formula	symmetry	theory	remark	result
tetragonal Ca<sub>2</sub>AgGa<sub>12</sub>	P4/nbm	r²SCAN	-	average volume of calcium atoms by Bader partitioning 14.8 Å³; average volume of silver atoms by Bader partitioning 19.8 Å³; average volume of gallium atoms by Bader partitioning 20.5 Å³
tetragonal Mg<sub>3</sub>CuGa<sub>12</sub>	P4/mmm	r²SCAN	-	ΔE<sub>f</sub> 0.00 eV atom⁻¹
trigonal Mg<sub>3</sub>Cu<sub>8</sub>In	P3m1	r²SCAN	-	bandwidth of hyperbolic dispersion 0.00 eV; absorptive part ε<sub>2</sub> of the interband dielectric function averaged from 800 to 2500 nm 57
triclinic C<sub>6</sub>H<sub>18</sub>FeHgN<sub>4</sub>Sb<sub>2</sub>Se<sub>5</sub>	P-1	r2SCAN+rVV10	-	modulus of the Fe atomic spin moment with SO coupling 3.30 Bohr magnetons
CrAgAu6	P4/mmm	r²SCAN	-	average Bader charge of Cr 1.02 e; average Bader charge of Ag 0.28 e; average Bader charge of Au -0.22 e
orthorhombic WCrP<sub>2</sub>	Pmc2<sub>1</sub>	r²SCAN	-	density of electronic states at ε<sub>F</sub> 0.49 per eV per atom
orthorhombic CuP<sub>2</sub>	Pna2<sub>1</sub>	r²SCAN	-	ω<sub>p</sub> 2.65 eV; RMS Fermi velocity 3.73 ×10⁵ m/s; electrical resistivity times electron MFP 27.1 ×10⁻¹⁶ Ω m²; lowest plasma frequency ω<sub>p</sub> 2.43 eV; ħω_p (max) 3.04 eV; resistivity × MFP along the best axis 21.9 ×10⁻¹⁶ Ω m²
monoclinic CsV<sub>2</sub>O<sub>5</sub>	P2<sub>1</sub>/c	r2SCAN+U	-	m<sub>h</sub>* along b 11 mₑ; m<sub>h</sub>* along c 16 mₑ
monoclinic Ba<sub>2</sub>PrRuO<sub>6</sub>	C2/m	r²SCAN	-	average volume of barium atoms by Bader partitioning 23.4 Å³; average volume of praseodymium atoms by Bader partitioning 16.3 Å³; average volume of ruthenium atoms by Bader partitioning 9.7 Å³; average volume of oxygen atoms by Bader partitioning 13.8 Å³
hexagonal Gd<sub>5</sub>Sn<sub>3</sub>O	P6<sub>3</sub>/mcm	r²SCAN	-	Gd-5d N(E<sub>F</sub>) per eV per Gd atom 0.46; Gd-4f N(E<sub>F</sub>) per eV per Gd atom 0.019; Sn-5s N(E<sub>F</sub>) per eV per Sn atom 0.004; Sn-5p N(E<sub>F</sub>) per eV per Sn atom 0.11; O-2p N(E<sub>F</sub>) per eV per O atom 0.040
trigonal MgTcBr<sub>6</sub>	P-31m	r2SCAN+rVV10	-	⟨μ<sub>spin</sub>(Tc)⟩ including induced moments 3 Bohr magnetons
monoclinic Ca<sub>2</sub>Pt<sub>2</sub>Al<sub>3</sub>Sn	Cm	r²SCAN	metallic, and in good metals electrons carry most of the heat	Pugh's ratio B/G 1.56; longitudinal speed of sound 4.44 km/s; transverse acoustic velocity 2.61 km/s; Debye sound velocity v<sub>D</sub> 2.89 km/s; Θ<sub>D</sub> 315 K; minimum lattice thermal conductivity 0.72 W/(m K)
LiCaGe	Pnma	r²SCAN	-	absorption cross section per particle volume (C<sub>abs</sub>/V) for a small sphere immersed in water, 400 to 700 nm 20 μm²/μm³; absorption cross section per particle volume (C<sub>abs</sub>/V) for a small sphere immersed in water, 700 to 1350 nm 13 μm²/μm³
orthorhombic YNiGa<sub>2</sub>	Cmcm	r²SCAN	-	ΔE<sub>f</sub> -0.69 eV atom⁻¹
Na5TcO6	C2/m	r²SCAN	-	electron effective mass m<sub>e</sub>* along the b direction 1.8 mₑ; m<sub>e</sub>* (7° from a*) 1.8 mₑ; m<sub>e</sub>* (7° from [001]) 3.1 mₑ
(H3O)SbBr6·2H2O	P21/c	r2SCAN+rVV10	-	E<sub>hull</sub> 0.0 meV per atom; cohesion energy 2.96 eV atom⁻¹; theoretical density 3.65 g/cc; SOC-corrected formation energy -0.808 eV atom⁻¹